Calculated properties

Si-Al-B-O-N glass (cation ratio Si:Al:B = 73:20:7, N/(N+O) = 0.65) by r2SCAN with HSE06's shift (remark: a learned potential made the glass) => theoretical Tauc gap 4.917 eV, refractive index at 633 nm 1.882
AlSiO glass (atomic ratio Al:Si:O = 25:12.5:62.5), Zn atom occupying an Al site, average over sites, Fermi level at the valence band maximum, relative to hcp Zn and fcc Al metals by DFT (r2SCAN) (remark: the same calculation in HSE06 failed its lab check; a learned potential made the glass) => formation energy (charge 0) 5.73 eV, formation energy (charge -1) 6.10 eV